DFT (r2SCAN) predicts that Mg2AgAu2 (#12) has a permittivity at 633 nm (ε1) of -14 and a permittivity at 633 nm (ε2) of 14.
r2SCAN+U+rVV10 predicts that Mg5FeCl12 (#12) has a mean Bader basin volume (Mg) of 5.4 Å³, a mean Bader basin volume (Fe) of 10.8 Å³ and a mean Bader basin volume (Cl) of 29.8 Å³.
hybrid DFT (HSE06) predicts that TlAg3ZrTe4 (#215) has a calculated least direct gap of 2.59 eV, a calculated band gap with spin-orbit coupling of 2.00 eV and a calculated least direct gap with spin-orbit coupling of 2.43 eV.
DFT (r2SCAN) gives Sc3TiSb4 (#65) a mean Bader charge (Sc) of 1.57 e, a mean Bader charge (Ti) of 1.36 e and a mean Bader charge (Sb) of -1.51 e.
DFT (r2SCAN) gives Ti4V4Mo3 (C2/m) a formation energy of -0.04 eV per atom.
r2SCAN+rVV10 shifted to the HSE06 gap gives LaAuSnTe3 (#11) a refractive index at long wavelengths of 3.71, an electronic permittivity of 13.8, a refractive index at 589 nm of 4.74, a birefringence at long wavelengths of 0.224, a birefringence at 589 nm of 0.385 and an onset of direct absorption at 1 per μm of 1.30 eV.
DFT (r2SCAN) gives Ca3Ga3Al (C2/m) a wavelength (dip in reflectance) of 460 nm and a reflectance (dip in reflectance) of 51 %.
DFT (r2SCAN) gives CdIrTeO6 (#163) a volume of 12.6 Å³ per atom.
r2SCAN+rVV10 predicts that Y4SbAs2 (Cmcm) has a band centre from the Fermi level (filled shells, As 4s) of -11.24 eV, an electrons per atom (filled shells, As 4p) of 3.9 and a band centre from the Fermi level (filled shells, As 4p) of -3.21 eV.
DFT (r2SCAN) gives La2Pt8Ge (#38) an elastic constant (C11) of 282 GPa, an elastic constant (C12) of 117 GPa, an elastic constant (C13) of 138 GPa, an elastic constant (C22) of 232 GPa, an elastic constant (C23) of 140 GPa and an elastic constant (C33) of 248 GPa.
r2SCAN+U gives Ba2ScMoO6 (P42/mnm) an electron mass (in the ab plane) of 0.56 m_e and an electron mass (along c) of 12 m_e.
r2SCAN+rVV10 gives LiAgPbCl6 (#163) a mean Bader basin volume (Li) of 3.6 Å³, a mean Bader basin volume (Ag) of 18.6 Å³, a mean Bader basin volume (Pb) of 16.9 Å³ and a mean Bader basin volume (Cl) of 28.8 Å³.